Simulation summary

According to harmonic transition-state theory on RPBE//rev-vdW-DF2, the reaction Ru(PhEt)(chd)* → Ru(PhEt)* + chd* on Ru(0001) precovered with 1.3 PhEt per nm² (1.59 nm² cell, PhEt: ethylbenzene, chd: 1,3-cyclohexadiene) (remark: the path may rise further; any barrier to entering the layer is left out; only an estimate, as no saddle converged; may be too fast, as any rise to the separated fragments isn't counted) has a log10 of the reaction probability per collision from the gas (300 °C, if the layer doesn't block it) of -26.0.

According to harmonic transition-state theory on RPBE//rev-vdW-DF2, the reaction AlH3(N(CH3)3)* → AlH3* + N(CH3)3* on Al/Ni-terminated NiAl(110) precovered with 6.4 Cl per nm² (in-plane cell area 0.94 nm²) (remark: the search may have missed a lower arrangement of the layer; only an estimate, as no saddle converged; may be too fast, as any rise to the separated fragments isn't counted) has a log10 of the reaction probability per collision from the gas (300 °C, if the layer doesn't block it) of -1.6.

According to harmonic transition-state theory on rev-vdW-DF2, the reaction SiH2I2* → SiH2I* + I* on Ni-terminated δ-Ni2Si(100) (axes b < a < c) (remark: this method missed its lab check on barriers; it probably has a faster way to split) has a log10 of the reaction probability per collision from the gas (300 °C) of 0.0.

At the harmonic transition-state theory on RPBE//rev-vdW-DF2 level, the reaction TiBr4* → TiBr3* + Br* on Si-terminated C54-TiSi2(111) precovered with 8.8 Br per nm² (in-plane cell area 1.36 nm²) (remark: the layer has a lower arrangement that the search missed; the barrier may be too high, as the path starts above the reactants' lowest state; the surface itself rearranges; the layer rearranges into a higher form than its reference, and a lower one may exist; the search may have missed a lower arrangement of the layer; may include a further rebuilding of the surface; the layer is metastable; DFT didn't follow the whole path; may be too fast, as any rise to the separated fragments isn't counted) shows a log10 of the reaction probability per collision from the gas (300 °C, if the layer doesn't block it) of -41.4.

At the harmonic transition-state theory on rev-vdW-DF2 level, the reaction CH4* → CH3* + H* on Mo(321) precovered with 5.4 C per nm² (1.11 nm² cell) (remark: this method missed its lab check on clean surfaces' barriers; the layer has a lower arrangement that the search missed; the surface itself rearranges; counts from the reactant's rearranged layer; any barrier to entering the layer is left out) shows a log10 of the reaction probability per collision from the gas (300 °C, if the layer doesn't block it) of -0.7.

At the harmonic transition-state theory on RPBE//rev-vdW-DF2 level, the reaction AlH3(N(CH3)3)* → AlH2(N(CH3)3)* + H* on Al-terminated RuAl(100) precovered with 2.5 acac per nm² (1.61 nm² cell, acac: acetylacetonate) (remark: may be too fast, as any rise to the separated fragments isn't counted) shows a log10 of the reaction probability per collision from the gas (300 °C, if the layer doesn't block it) of -16.3.

According to harmonic transition-state theory on RPBE//rev-vdW-DF2, the decomposition of surface-bound RhCl(CO)2 to surface-bound Rh(CO)2 and Cl on Rh(111) with 7.9 coadsorbed CO per nm² (in-plane cell area 1.01 nm²) (remark: the barrier may be too high, as the path starts above the reactants' lowest state; the layer rearranges into a higher form than its reference, and a lower one may exist; any barrier to entering the layer is left out; may be too fast, as any rise to the separated fragments isn't counted) has a log10 of the reaction probability per collision from the gas (300 °C, if the layer doesn't block it) of -8.4.

At the harmonic transition-state theory on rev-vdW-DF2 level, the reaction H2O* → OH* + H* on Ir(111) precovered with 5.8 O per nm² (1.03 nm² cell) (remark: this method missed its lab check on clean surfaces' barriers; any barrier to entering the layer is left out) shows a log10 of the reaction probability per collision from the gas (300 °C, if the layer doesn't block it) of -5.0.

According to harmonic transition-state theory on RPBE//rev-vdW-DF2, the reaction Co(iPr-dad)2* → Co(iPr-dad)* + iPr-dad* on Si-terminated CoSi2(111) precovered with 4.0 I per nm² (1.49 nm² cell, iPr-dad: 1,4-diisopropyl-1,4-diazabutadiene) (remark: the path may rise further; only an estimate, as no saddle converged; may be too fast, as any rise to the separated fragments isn't counted) has a log10 of the reaction probability per collision from the gas (300 °C, if the layer doesn't block it) of -39.7.

According to harmonic transition-state theory on RPBE//rev-vdW-DF2, the reaction Cu(dmap)2* → Cu(dmap)* + dmap* on Al-terminated θ-CuAl2(001) precovered with 1.6 dmap per nm² (1.83 nm² cell, dmap: 1-dimethylamino-2-propoxide) (remark: the surface itself rearranges; the layer rearranges into a higher form than its reference, and a lower one may exist; the barrier may be far too high, as the top wasn't joined to the reactant; no saddle, as the path falls straight to the products; may be too fast, as any rise to the separated fragments isn't counted) has a log10 of the reaction probability per collision from the gas (300 °C, if the layer doesn't block it) of -15.4.

According to harmonic transition-state theory on RPBE//rev-vdW-DF2, the surface reaction AlH(CH3)2(ads) → Al(CH3)2(ads) + H(ads) on Al3Sc(111) (Al/Sc termination, Al precoverage 16.4 nm⁻²) (in-plane cell area 1.16 nm²) (remark: the barrier may be too high, as the path starts above the reactants' lowest state; counts from the reactant's rearranged layer) has a log10 of the reaction probability per collision from the gas (300 °C) of -0.1.